| crystal | symmetry | case | theory | remark | result |
|---|---|---|---|---|---|
| the gas-phase oxidative addition CuCl + SiH2Cl2 → Cu(SiH2Cl)Cl2 | - | - | transition-state theory with Eckart tunneling on PW6B95-D3(BJ)//ωB97X-D3(BJ) | the same calculation in ωB97M-V missed its lab check on rates; needs a change of spin, so may be far slower; may be far slower at low pressure; a path in another spin may be far faster | log10 k$_{HPL}$ (triplet pathway, T = 100 °C, k in cm³/molecule/s) -45.3; log10 k$_{HPL}$ (triplet pathway, T = 200 °C, k in cm³/molecule/s) -38.4; log10 k$_{HPL}$ (triplet pathway, T = 300 °C, k in cm³/molecule/s) -33.9; log10 k$_{HPL}$ (triplet pathway, T = 400 °C, k in cm³/molecule/s) -30.7 |
| TaNiTe2 | Pmna | r2SCAN structure, axes c < b < a | r²SCAN + SOC | without dispersion, so weakly bound layers or chains may lie too far apart | product of bulk resistivity and electron mean free path for current along a, with constant mean free path 86.5 ×10⁻¹⁶ Ω m²; ρ₀λ product along b (constant mean free path approximation) 111 ×10⁻¹⁶ Ω m²; c-axis ρ₀λ figure of merit in the constant-mean-free-path approximation 19.6 ×10⁻¹⁶ Ω m²; constant-mean-free-path ρλ (harmonic mean over the three principal axes) 41.9 ×10⁻¹⁶ Ω m² |